Simulation summary

## Nb3Ir2Si3 (Cmcm, #63), ISPIN = 1
PBE results
E_f: -0.74 eV per atom